Computed values

CoBe (space group Pm-3m), (210) surface; DFT-PBE; work function: 4.54 eV
rhombohedral Lu₂AsTe (space group R3̄m), (101̄4) surface; DFT-PBE; work function: 3.18 eV
LuN (space group Fm-3m), (100) surface; DFT-PBE; work function: 3.15 eV
half-Heusler PbPdZr, (100) surface; r2SCAN+rVV10; work function: 3.74 eV
BaAgSb (space group P4/nmm), (001) surface; r2SCAN+rVV10; work function: 2.01 eV
CrB-type PtNd, (111) surface; DFT-r2SCAN; work function: 3.16 eV
orthorhombic AuLa₂ (space group Pnma), (010) surface; DFT-PBE; work function: 2.86 eV
alpha-Ta₂C (space group P3̄m1), (011̄1) surface; DFT-PBE; work function: 4.40 eV
rhombohedral SnAu₅ (space group R32), (011̄2) surface; DFT-PBE; work function: 4.91 eV
tetragonal IrRu₃Ca₂Si₄ (space group P4₂/mcm), (001) surface; DFT-r2SCAN; work function: 2.23 eV
C15 LuRh2 (space group Fd-3m), (100) surface; DFT-PBE; work function: 3.80 eV
cubic SnLa₃ (space group Pm3̄m), (110) surface; DFT-PBE; work function: 2.77 eV
tetragonal Ni₂LaSi₂ (space group I4/mmm), (103) surface, non-spin-polarized; DFT-r2SCAN; work function: 3.83 eV
tetragonal AlSc₅CsTe₂ (space group P4/mmm), (001) surface; DFT-PBE; work function: 1.19 eV
tetragonal Sn₂Pt₂La (space group P4/nmm), (112) surface; DFT-r2SCAN; work function: 3.97 eV
WSi (space group P4/nmm), (101) surface; DFT-PBE; work function: 4.75 eV